Computed values

Within ωB97X-D3(BJ), gaseous Sn(CH2Ph)Cl3⁻ (doublet, anion of: (benzyl)trichlorotin) is found to have a Hirshfeld charge on the Sn atom of 0.35 e, a Hirshfeld charge on the benzyl ligand of -0.28 e, a least positive Hirshfeld charge on one Cl atom of -0.38 e, a most positive Hirshfeld charge on one Cl atom of -0.32 e, a Hirshfeld spin population on the Sn atom of 0.49 and a Hirshfeld spin population on the benzyl ligand of 0.09. Within ωB97X-D3(BJ), gaseous SnMe3(O2CH)⁻ (doublet, rearranged, anion of: (formato)trimethyltin) is found to have a Hirshfeld charge on the Sn atom of 0.34 e and a Hirshfeld spin population on the Sn atom of 0.59. Within ωB97X-D3(BJ), gaseous SnMe2(iPr) (name: isopropyldimethyltin) is found to have a Hirshfeld charge on the Sn atom of 0.35 e, a Hirshfeld charge on each methyl ligand of -0.13 e, a Hirshfeld charge on the isopropyl ligand of -0.09 e, a Hirshfeld spin population on the Sn atom of 0.72, a Hirshfeld spin population on each methyl ligand of 0.08 and a Hirshfeld spin population on the isopropyl ligand of 0.11. gaseous SnF(NH2)3⁺ (doublet, cation of: triamidofluorotin) was studied in ωB97X-D3(BJ), where its Hirshfeld charge on the Sn atom equals 0.89 e, its Hirshfeld charge on the F atom equals -0.26 e, its least positive Hirshfeld charge on one amido ligand equals -0.01 e, its most positive Hirshfeld charge on one amido ligand equals 0.40 e, its Hirshfeld spin population on the Sn atom equals 0.03 and its Hirshfeld spin population on the F atom equals 0.00. Within ωB97X-D3(BJ), gaseous SnF2Br⁺ (singlet, cation of: bromodifluorotin) is found to have a Hirshfeld charge on the Sn atom of 1.13 e, a Hirshfeld charge on each F atom of -0.17 e and a Hirshfeld charge on the Br atom of 0.21 e. gaseous SnH(NH2)⁻ (doublet, anion of: amidohydridotin) was studied in ωB97X-D3(BJ), where its Hirshfeld charge on the Sn atom equals -0.44 e, its Hirshfeld charge on the lone H on the central Sn equals -0.20 e, its Hirshfeld charge on the amido ligand equals -0.36 e, its Hirshfeld spin population on the Sn atom equals 0.89, its Hirshfeld spin population on the lone H on the central Sn equals 0.03 and its Hirshfeld spin population on the amido ligand equals 0.08. gaseous SnCl4(PH3)⁻ (doublet, anion of: tetrachloro(phosphine)tin) was studied in ωB97X-D3(BJ), where its Hirshfeld charge on the Sn atom equals 0.33 e, its least positive Hirshfeld charge on one Cl atom equals -0.36 e, its most positive Hirshfeld charge on one Cl atom equals -0.29 e, its Hirshfeld charge on the phosphine ligand equals 0.01 e, its Hirshfeld spin population on the Sn atom equals 0.40 and its lowest Hirshfeld spin population on one Cl atom equals 0.05. gaseous Sn(SH)4 (name: tetrakis(sulfanyl)tin) was studied in ωB97X-D3(BJ), where its Hirshfeld charge on the Sn atom equals 0.41 e and its Hirshfeld charge on each sulfanyl ligand equals -0.10 e.